Formula & Symmetry & System & Functional & Result \\
\hline
Nb4Se3S5 & Cm, #8 & - & LDA & density of electronic states g(E) within roughly 0.4 eV on either side of the Fermi level 0.545 states/eV per atom \\
AuIn & P4/nmm, #129 & - & HSE06 & density of electronic states g(E) within roughly 0.4 eV on either side of the Fermi level 0.261 states/eV per atom \\
InBi & F-43m & - & PBEsol & density of electronic states g(E) within roughly 0.4 eV on either side of the Fermi level 0.131 states/eV per atom; Voigt–Reuss–Hill shear modulus 14.42 GPa; polycrystalline Young's modulus (Hill) 38.14 GPa; elastic tensor component C11 48.09 GPa; elastic tensor component C12 29.64 GPa; elastic tensor component C44 19.46 GPa \\
Ta4ZrNbW2Co4 & Amm2, #38 & -0.75% isotropic strain within the (001) plane & HSE06 & density of electronic states g(E) within roughly 0.4 eV on either side of the Fermi level 0.639 states/eV per atom; strain energy per atom 1.242 meV/atom; average in-plane stress (tensile positive) -1.917 GPa \\